Calculated properties

- CS2 (Pnma), under an applied pressure of 2 GPa: HSE06+D3 calculated smallest valence-to-conduction band gap at the same k-point 3.734 eV
- K2RuF6 (P-3m1): LDA cell volume per atom 13 Å³ per atom
- VWS3Se (P3m1): LAK N(E) within ~0.4 eV of EF 0.188 states/eV per atom, spin polarization near the Fermi level -43.12 %, maximum local spin moment 1.030 μB
- MoPtGa (Cmmm): PBEsol N(E) within ~0.2 eV of EF 0.598 states/eV per atom, modulus of rigidity (Hill average) 52.57 GPa, aggregate Young's modulus Y (VRH) 145.7 GPa, ν_VRH 0.386, polycrystalline longitudinal sound velocity 4.609 km s⁻¹, vt (polycrystal) 1.987 km s⁻¹
- Zr2IrRh3 (R-3m): PET-OMat-S (machine-learned potential) ΔHf -0.6 eV/atom
- Sr2CdO2I2 (C2/m): LDA ΔHf -2.4 eV/atom
- TaWZr2C4 (R-3m): N12 calculated Eg 0.0 eV
- RbAlSe2O8 (P-3m1): SevenNet-l3i5 (machine-learned potential) ΔHf -1.3 eV/atom